Calculated properties

We ran HSE06 + SOC on n-type conduction in KCdCO₃F (P6̄c2, #188) and found that its Seebeck coefficient at 300 K (doping 1e+18 per cm³) is -417 μV/K, its Seebeck coefficient at 300 K (doping 1e+19 per cm³) is -225 μV/K and its Seebeck coefficient at 300 K (doping 1e+20 per cm³) is -75 μV/K.